Computed values

LaRhSb2 [P4/nmm] by r²SCAN+rVV10 -> spontaneous magnetization 0.041 T, electron spin polarisation at εF 17 %
CoIr3 [P63/mmc] by DFT (r2SCAN) -> real part ε1 of the complex permittivity for 633 nm light -11, imaginary permittivity ε″ at 633 nm 41
ordered Hf₀.₅Ti₀.₅P [P6̄m2, #187] by DFT (r2SCAN) -> atomic volume 16.7 Å³/atom
Mo2Ga4Al3 [C2/m] by DFT (r2SCAN) -> n(Al 3p) per atom summed over filled states 1.9, occupied Al 3p band centre relative to EF -4.95 eV